First-principles data

We ran LAK on r2SCAN geometries on a Ga atom (bonded to 5 O; 3.10 Å from the defect) at interstitial H (charge +1; as a hydroxyl; nearest metals Zn at 2.3 Å, Zn at 2.3 Å, Zn at 2.5 Å, In at 2.6 Å and Ga at 2.9 Å) in amorphous InGaZnO4 (remark: such values missed their lab check; a learned potential made the glass; the sign means little, as η is near 1) and found that its ⁷¹Ga C_Q is -10.9 MHz.